Calculated properties

DD-PBE0 on HSE06 geometries run on α-quartz silica, nearest-neighbor Oᵢ–C_Si pair, charge +1, spin 1/2, about C1 symmetry, nucleus: Si with 4 O at 1.61 to 1.62 Å, 2.97 Å from the atom with the most spin (remark: the isotropic part lacks core polarization) finished: ²⁹Si isotropic hf coupling (Axx + Ayy + Azz)/3 = 0.28 MHz, silicon-29 dipolar hyperfine coupling constant (A∥ − A_iso)/2 = -0.50 MHz